First-principles data

With r2SCAN+U, we obtain for Ba₄Mn₅O₁₈Rb₂Te (P3̄m1, No. 164) a magnetic moment of 0.00 μ_B/atom.
With r2SCAN+rVV10, we obtain for Ag₂SbSc₅ (I4/mcm, No. 140) a magnetic moment of 0.00 μ_B/atom.
Calculations on AuMg₂O₄Sc (P3̄m1, No. 164) with HSEsol yield a magnetic moment of 0.00 μ_B/atom.
Calculations on tetragonal scheelite BiO₄V with r2SCAN meta-GGA yield a magnetic moment of 0.00 μ_B/atom.
With r2SCAN meta-GGA, we obtain for Ni₂Si₃Zr₃ (P6̄2m, No. 189) a magnetic moment of 0.00 μ_B/atom.
Calculations on Cs7Sc15S18 (R-3) with r2SCAN+rVV10 (remark: the magnetic order is undecided) yield a magnetic moment of 0.02 μ_B/atom.
With r2SCAN+rVV10, we obtain for Cs2ZnInBi2 (P-4m2) a magnetic moment of 0.00 μ_B/atom.
Calculations on Cu₈ThY₃ (Pmm2, No. 25) with r2SCAN meta-GGA yield a magnetic moment of 0.00 μ_B/atom.
Calculations on GaGe₃Ni₄ (Pm, No. 6) with DFT (PBEsol) yield a magnetic moment of 0.00 μ_B/atom.
With r2SCAN meta-GGA, we obtain for MgRuSi (P-62m) a magnetic moment of 0.00 μ_B/atom.
Calculations on double perovskite Ca₂GaO₆Ta with HSE06 hybrid DFT yield a magnetic moment of 0.00 μ_B/atom.
With rev-vdW-DF2, we obtain for Cs2Th2As3 (R-3m) a magnetic moment of 0.00 μ_B/atom.
Calculations on Tl2Ta4O11 (C2221) with r2SCAN meta-GGA yield a magnetic moment of 0.00 μ_B/atom.
With r2SCAN meta-GGA, we obtain for Mg4Rh4Pt3Ge6 (Pm-3n) a magnetic moment of 0.00 μ_B/atom.
Calculations on FSY (P6₃/mmc, No. 194) with r2SCAN+rVV10 yield a magnetic moment of 0.00 μ_B/atom.
With r2SCAN meta-GGA, we obtain for CaLi₃LuN₄Si (P2₁/m, No. 11) a magnetic moment of 0.00 μ_B/atom.
Calculations on L21-AlNi₂Ti with r2SCAN meta-GGA yield a magnetic moment of 0.00 μ_B/atom.
Calculations on O₃PtSr (Cmcm, No. 63) with r2SCAN meta-GGA yield a magnetic moment of 0.00 μ_B/atom.
With r2SCAN meta-GGA, we obtain for BiLiSr₄Te₃ (Pmmn, No. 59) a magnetic moment of 0.00 μ_B/atom.
Calculations on Hf₉Mg₆N₁₆ (I4̄2m, No. 121) with HSE06 hybrid DFT yield a magnetic moment of 0.00 μ_B/atom.
With r2SCAN meta-GGA, we obtain for GdHO (P4/nmm, No. 129) a magnetic moment of 0.00 μ_B/atom.
Calculations on B₄C₃₂Rb₃ (P2/m, No. 10) with r2SCAN meta-GGA yield a magnetic moment of 0.00 μ_B/atom.
Calculations on Ir₂TeZn (P4/nmm, No. 129) with r2SCAN meta-GGA yield a magnetic moment of 0.00 μ_B/atom.
Calculations on Ba₃Hf₅O₁₃ (I4̄m2, No. 119) with r2SCAN meta-GGA yield a magnetic moment of 0.00 μ_B/atom.